According to DFT-r2SCAN, YCuS2 [Pnma] has an energy of formation of -1.60 eV per atom.
At the r²SCAN+rVV10 level, trigonal Au2BaKSb2 [P-3m1] shows an energy of formation of -0.75 eV per atom.